{"formula": "intermediate in the gas-phase exchange of ligands between TaBr5 and BH3 to give TaHBr4 and BH2Br", "case": "singlet, with both the reactant and the product bonds", "xc": "ωB97X-D3(BJ)", "Ta–Br distance (bond broken in the reaction) [angstrom]": 2.60, "tantalum-bromine bond order from Mayer analysis for the bond that the reaction breaks": 0.66, "B–H distance (bond broken in the reaction) [angstrom]": 1.28, "boron-hydrogen bond order from Mayer analysis for the bond that the reaction breaks": 0.55, "Ta–H distance (bond formed in the reaction) [angstrom]": 1.96, "tantalum-hydrogen bond order from Mayer analysis for the bond that the reaction forms": 0.35}
{"formula": "pre-reaction complex of the gas-phase protolysis TaBr5 + N2H4 → Ta(NH2NH)Br4 + HBr", "case": "multiplicity: singlet", "xc": "ωB97X-D3(BJ)", "Ta–Br distance (bond broken in the reaction) [angstrom]": 2.48, "tantalum-bromine bond order from Mayer analysis for the bond that the reaction breaks": 1.09, "H–N distance (bond broken in the reaction) [angstrom]": 1.02, "hydrogen-nitrogen bond order from Mayer analysis for the bond that the reaction breaks": 0.98, "Ta–N distance (bond formed in the reaction) [angstrom]": 2.34, "tantalum-nitrogen bond order from Mayer analysis for the bond that the reaction forms": 0.55}
{"formula": "the gas-phase protolysis TaBr5 + HCl → TaBr4Cl + HBr", "xc": "ωB97X-D3(BJ)", "first reactant's reacting Ta–Br bond length [angstrom]": 2.46, "BO_Mayer(Ta–Br) of the reacting bond in reactant 1": 1.15, "Hirshfeld charge of Ta in the first reactant [e]": 0.48, "R_H–Cl (reacting bond in reactant 2) [angstrom]": 1.28, "Mayer bond order (MBO) of the reactive H–Cl bond in the second reactant": 0.99}
{"formula": "gas-phase formation of TaBr4I and AlBrI2 from TaBr5 and AlI3 via ligand exchange", "xc": "ωB97X-D3(BJ)", "first reactant's reacting Ta–Br bond length [angstrom]": 2.46, "BO_Mayer(Ta–Br) of the reacting bond in reactant 1": 1.15, "Hirshfeld charge of Ta in the first reactant [e]": 0.48, "R_Al–I (reacting bond in reactant 2) [angstrom]": 2.43, "Mayer bond order (MBO) of the reactive Al–I bond in the second reactant": 1.29, "Hirshfeld charge on Al in the second reactant [e]": 0.35}